Simulation summary

With DFT (LDA), we obtain for perovskite CaTiO3 with 2 interstitial H and 1 Ca vacancy in 8 formula units (lowest arrangement found, stress-free, space group P1, pseudocubic axes a ≤ b ≤ c) (remark: not checked against measurements; includes local shifts around the defects) a mean polar displacement of Ti along a of 0.029 Å, a mean polar displacement of Ti along b of 0.023 Å and a mean polar displacement of Ti along c of 0.084 Å. Calculations on the reaction [C2H3O2]* + WF6 → F* + [C2H3O2]WF5 at a full inhibitor layer of acetic acid (bound by AcOH + OH* → C2H3O2* + H2O; 3.4 per nm²), less one molecule per cell, on a-SiO<sub>2</sub> with an OH site density of 4.1 sites/nm² (surface cell area 1.45 nm², p = 10 Pa) with transition-state theory on optB88-vdW//r²SCAN+rVV10 (remark: not checked against measurements; an unconfirmed saddle; one patch of a glass that a learned potential made; the slab has a lower form; with estimated vibrations) yield a log10 of the net rate per site in s⁻¹, ignoring competing reactions (250 °C) of -6.0, a log10 of the net rate per site in s⁻¹, ignoring competing reactions (400 °C) of -5.1 and a log10 of the net rate per site in s⁻¹, ignoring competing reactions (550 °C) of -4.6.